Calculated properties

formula; symmetry; theory; remark; result
Tl2UO4; Cmce; r²SCAN+rVV10; -; net spin moment 0.00 μB per atom
LiGdAg2Ir2(SO4)6; Cc; r²SCAN; the magnetic order is undecided; net spin moment 0.19 μB per atom
ZnInGaSnN4; I-4; r²SCAN; -; "shear modulus μ 73 GPa; Young's modulus E 191 GPa"
Ta2VN5; Cmcm; r²SCAN; -; calculated lowest direct bandgap 0.88 eV
Cs7Zn12InSe16; P1; r²SCAN+rVV10; -; net spin moment 0.00 μB per atom
Sn3O2F2; C2/c; r²SCAN+rVV10; -; net spin moment 0.00 μB per atom
CdSi12O24; Cm; r²SCAN; -; "mass density 2.25 g/cc; energy relative to competing phases 37 meV/atom; cohesion energy 6.29 eV per atom"
PtAl7F24; C2/m; r²SCAN0; -; formation energy from the elements -3.63 eV per atom
La4Ga2O9 cuspidine; -; HSE; -; formation energy from the elements -3.08 eV per atom
KMo4O6; P4/mbm; GGA-PBEsol; -; "shear modulus μ 46 GPa; Young's modulus E 127 GPa"
Ga2TiO5(001) slab; P2_1/c; r²SCAN; -; γ_surf 0.99 J m-2
Ba13Au14Bi14; R-3m; r²SCAN; -; net spin moment 0.00 μB per atom